amorphous 3:1:2 indium-gallium-zinc oxide, In atom (bonded to 6 O; 3.16 Å from the defect) at interstitial H (charge -1; as a hydroxyl; nearest metals Ga at 2.3 Å, In at 2.7 Å, In at 2.7 Å, Zn at 3.1 Å and In at 3.2 Å) by r²SCAN (remark: such values missed their lab check, which had only other elements; a learned potential made the glass; metals trap two of the electrons, and in HSE06 such forms are almost never as stable as charge +1; includes a lasting rearrangement of the glass) => ¹¹⁵In quadrupole coupling C_Q (eQV_zz/h) -174 MHz, EFG tensor asymmetry 0.64
one Nb atom on free-standing monolayer 1H-WS2 with two neighbouring empty S columns, where it lands, in a periodic sheet of 77 atoms by r²SCAN+rVV10 => highest occupied eigenvalue aligned to the electrostatic vacuum potential on the atom's side -4.94 eV, LUMO energy relative to the vacuum level on the atom's side -4.54 eV
hydroxylated monoclinic HfO2(-111) surface (2.3 terminal OH/nm², 2.3 bridging OH/nm²), O atom (in C7H12HfNO; bonded to H and Hf, and to Hf of the surface) of the adsorbed product of the step O-Hf(C5H5)(NMe2)2* + H2O → O-Hf(C5H5)(NMe2)(OH)* + HNMe2 (earlier: HfCp(NMe2)3 binds at O-H and loses NMe2 as HNMe2), surface coverage 0.76 nm⁻² by PBEsol ΔSCF on r²SCAN+rVV10 geometries (remark: not checked against measurements; the product may have lower forms) => E_B(O 1s) − E_B(O 1s of O bonded to 2 H in gas-phase H2O) -2.60 eV
(0001)-oriented wurtzite Al0.67Sc0.33N between short-circuited aluminum-terminated CoAl(001) electrodes, thickness 8 cation layers, zigzag-chain ordering of the minority cation, CoAl in the CsCl structure strained to the film's in-plane lattice, single domain, abrupt interfaces by LDA on r²SCAN+rVV10 geometries (remark: the same calculation in r2SCAN+rVV10 missed its lab check; sensitive to spin; includes any change in the interface's bonding) => ferroelectric modulation of the electron barrier height (polarisation away from minus towards the electrode) -0.79 eV
low-cristobalite SiO2 (101) facet terminated by single silanols at 4.9/nm², Al atom (bonded to 3 H and N, and to O of the surface) of intact adsorbed AlH3(NEtMe2), surface coverage 0.61 nm⁻² by HSE06 ΔSCF on r²SCAN+rVV10 geometries (remark: not checked against measurements) => core-level Al 2p3/2 binding-energy shift (relative to Al bonded to 3 H and N in gaseous AlH3(NEtMe2)) 0.15 eV
bare monoclinic ZrO2(-111) substrate, ordered monolayer of the carboxylic acid C19H38O2 (R-COOH → RCOO* + H*, R = octadecyl, H* on a surface anion), 4.51 × 10¹⁴ molecules/cm², 2 per cell by r²SCAN+rVV10 on rev-vdW-DF2 geometries (remark: this kind of calculation missed its lab check; such changes were mostly too negative) => surface-dipole contribution to the work function change on coating (vacuum-level step, no band bending) -1.31 eV
a-InGaZnO4, O atom (bonded to 2 In and 1 Zn; 3.86 Å from the defect) at interstitial H (charge -1; as a hydroxyl; nearest metals Zn at 2.5 Å, Zn at 2.6 Å, In at 2.6 Å, In at 2.8 Å and Ga at 2.9 Å) by r²SCAN (remark: not checked against measurements; a learned potential made the glass; metals trap two of the electrons, and in HSE06 such forms are almost never as stable as charge +1; includes a lasting rearrangement of the glass; without the cell's charged background, about 0.2 eV higher per unit of positive charge; with the core hole its sign may differ) => initial-state O 1s core-level binding energy shift relative to the O average in the defect-free film -0.96 eV, O 1s binding energy shift in the initial-state approximation, relative to the same atom without the defect 0.10 eV
AlN(10-10) with NH2 on every surface Al and H on every surface N, one per atom, reaction N-AlMe(OiPr)* + H → N-Al(OiPr)(CH2)* + H2 (hydrogen abstraction by a radical; following N-H* + AlMe2(OiPr) → N-AlMe(OiPr)* + CH4; the grafted Al is bonded to one N and one NH2 of the surface), lateral cell area of 0.93 nm² by transition-state theory on r²SCAN+rVV10 (remark: not checked against measurements) => common logarithm of the barrier-crossing frequency per free site, in s⁻¹, from the gas at 1 Torr and 100 °C 5.5, common logarithm of the barrier-crossing frequency per free site, in s⁻¹, from the gas at 1 Torr and 200 °C 5.4, common logarithm of the barrier-crossing frequency per free site, in s⁻¹, from the gas at 1 Torr and 300 °C 5.4, common logarithm of the barrier-crossing frequency per free site, in s⁻¹, from the gas at 1 Torr and 400 °C 5.4, log10 of the rate constant in s⁻¹ from the adsorbed state at 100 °C 10.5, log10 of the rate constant in s⁻¹ from the adsorbed state at 200 °C 11.0
fourth intermediate in the aqueous cleavage of the Si-N bond of Si(NH2)2F-NHSiH3 (a cluster model of silicon nitride) by two HF, 3 further explicit waters, etchant at 1 mol/L, its parts already together, associative path; at this point: adduct by B3LYP-D4/C-PCM => Si–N(leaving group) distance 1.988 Å
HBr-adsorbed InP(110) (surface density 6.1 HBr nm⁻², no preadsorbed species), reaction HBr(g) → HBr(surface, split or whole), A = 1.47 nm² per surface cell by HSE06//r²SCAN+rVV10 (remark: r2SCAN+rVV10 missed its lab check on metals; a rebuilt layer, which a real surface needn't reach) => average reaction energy from zero to this coverage -1.25 eV, mean energy change of the reaction on going from 4.1 nm⁻² to this coverage -0.41 eV
Si-O hydrolysis step in acidic wet etching of SiO2 (modeled by the Si(OSiH3)(OH)F-OSiH3 cluster) with aqueous H3O⁺, 3 extra explicit H2O, [etchant] = 1 M, associative pathway by B3LYP-D4/C-PCM (remark: this method missed its lab check; probably too high, as the hydronium must stay beside the bond) => increase in Gibbs energy at 25 °C across the pair of points setting the barrier in ωB97M-V 87.9 kJ mol⁻¹
clean Ru(0001), (cyclopentadienyl)tris(dimethylamido)hafnium adsorbed on a full inhibitor layer of CF3COOH (bound by CF3COOH → C2O2F3* + ½ H2; 6.3 per nm²), less one molecule per cell,, slab cell with a surface area of 1.57 nm² by r²SCAN+rVV10 (remark: not checked against measurements; the adsorbed precursor is ionized, so this holds only at about one per cell) => energy of molecular adsorption, with negative values meaning bound -0.93 eV
the third transition state in the aqueous cleavage of the Si-N bond of Si(NH2)2-NH in the ring Si(NH2)2NH(SiH2NH) (a cluster model of silicon nitride) by H3PO4, 3 further explicit waters, etchant at 1 mol/L, associative path; at this point: Si-N breaks by B3LYP-D4/C-PCM => Si–N(leaving group) distance 2.541 Å, magnitude of the imaginary wavenumber 124 cm-1
gas-phase reaction Ga(NMe2) → Ga + NMe2 by PBE0-D3(BJ) => initial-state Ga-N bond length for the ligand that is lost 1.873 Å, Wiberg-Mayer bond order to the leaving group (total) 1.04, relaxed force constant of the breaking bond 276 N/m, sum of Bader atomic charges over the leaving ligand in the reactant -0.58 e, D_e (frozen fragment geometries) 305 kJ mol⁻¹
an isolated pair of neutral Fe and In atoms, lowest electronic state found, spin-unrestricted by scalar-relativistic r²SCAN => ⟨S²⟩ at 0.7 Å 0.77, ⟨S²⟩ at 0.8 Å 0.82, ⟨S²⟩ at 0.9 Å 2.00, ⟨S²⟩ at 1 Å 8.76, ⟨S²⟩ at 1.1 Å 8.76, ⟨S²⟩ at 1.2 Å 1.51
periodic bulk crystal of ZrF4 (C2/c), etch reaction ZrF4(s) + CO(g) → ZrF4(CO)(g) by HSE06-D3(BJ)//r²SCAN+rVV10 (remark: only r2SCAN+rVV10 has a lab check's verdict) => overall reaction energy per removed atom 1.99 eV